First-principles data

VNbO4 [Pbcn] by DFT (r2SCAN) => magnetic moment per atom 0.33 μ_B/atom
LaMn2SiN [Cmcm], (100) surface, 7.6 Å film by N12 (remark: not the ground state) => magnetic moment per atom 0.61 μ_B/atom
CoPtCuAl5 [P4mm], (110) surface plane, 10.0 Å film by hybrid DFT (HSE06) => magnetic moment per atom 0.13 μ_B/atom
BaGdO2 [R-3m], (11-20) surface plane, 3.5 Å film by DFT (r2SCAN) => magnetic moment per atom 1.99 μ_B/atom
Mg6MnGa2 [P-62m], (10-10) surface plane, 20.8 Å film by MS1 (remark: not the ground state) => magnetic moment per atom 0.42 μ_B/atom
CaMnSb2 [P4/nmm], (100) surface, 6.4 Å film by DFT (PBEsol) (remark: not the ground state) => magnetic moment per atom 0.57 μ_B/atom
TbNiAl2 [Cmcm], (001) surface, 6.8 Å film by PBEsol+U+SOC => magnetic moment per atom 1.63 μ_B/atom
Fe3Co2Pd [P4/mmm] by rMS-RPBEl => magnetic moment per atom 2.09 μ_B/atom
Mn6Co5Ga [Cmmm], (010) surface plane, 6.0 Å film by hybrid DFT (HSE06) => magnetic moment per atom 2.83 μ_B/atom
VCr2Mn [F-43m], (110) surface plane, 8.0 Å film by r2SCAN+rVV10 (remark: doubtful: the run may have ended in a false, metastable or unconverged electronic or spin state) => magnetic moment per atom 1.09 μ_B/atom
NdZnAsO [P4/nmm] by DFT (r2SCAN) => magnetic moment per atom 0.75 μ_B/atom
NiFe [P4/nmm], (100) surface plane, 6.1 Å film by DFT (r2SCAN) => magnetic moment per atom 1.84 μ_B/atom
Pd5Ni2 [I4/mmm], (100) surface plane, 4.0 Å film by DFT (r2SCAN) => magnetic moment per atom 0.54 μ_B/atom
Pt2Ni3 [I4/mmm] by optB88-vdW => magnetic moment per atom 0.45 μ_B/atom
MnCu2Ga [Fm-3m], (110) surface plane, 4.1 Å film by BEEF-vdW => magnetic moment per atom 1.05 μ_B/atom
RuCo2Ag [P3m1], (11-20) surface plane, 5.3 Å film by r2SCAN+rVV10 => magnetic moment per atom 1.33 μ_B/atom